Calculated properties

Calculations on the reaction SiH2Cl2* → SiH2Cl* + Cl* on Co/Si-terminated CoSi(100) precovered with 1.3 iPr-amd per nm² (1.56 nm² cell, iPr-amd: N,N'-diisopropylacetamidinate) with r2SCAN+rVV10//rev-vdW-DF2 (remark: the same calculation in rev-vdW-DF2 missed its lab check on clean surfaces' barriers; the barrier may be too high, as the path starts above the reactants' lowest state; the slab's lower magnetic state isn't used) yield a transition-state energy relative to the separately adsorbed products of 1.01 eV and a transition-state energy referenced to the vapour-phase reactant of -1.45 eV.
With RPBE//rev-vdW-DF2, we obtain for CH3CCCCH2* → CH3CC* + CH2C* on AlCl-precovered (4.9 nm⁻²) Al/Rh-terminated RhAl(110) (surface cell area 1.01 nm²) a transition-state energy relative to the separately adsorbed products of 0.99 eV and a transition-state energy relative to that on the clean surface, both referenced to the gas phase of 1.00 eV.
With optB88-vdW//rev-vdW-DF2, we obtain for the reaction SiH4* → SiH3* + H* on Si-terminated tetragonal MoSi2(112) precovered with 16.9 F per nm² (1.24 nm² cell) (remark: the same calculation in rev-vdW-DF2 missed its lab check on clean surfaces' barriers; the surface itself rearranges; the layer rearranges into a higher form than its reference, and a lower one may exist; the layer has a lower arrangement that the search missed; may include a further rebuilding of the surface) a transition-state energy relative to the separately adsorbed products of 1.12 eV.
Calculations on the surface step Al(CH3)3(ads) → Al(CH3)2(ads) + CH3(ads) on Al/Ni-terminated NiAl(110) with a preadsorbed CH3 coverage of 5.3 nm⁻² (surface cell area 0.94 nm²) with rev-vdW-DF2 (remark: this method missed its lab check on clean surfaces' barriers; the saddle has no imaginary mode on a rigid slab) yield a transition-state energy relative to the separately adsorbed products of 0.41 eV.